crystal  space group  method  magnetization M [Bohr magnetons per atom]
YbPtGa₂  No. 63  r2SCAN  0.0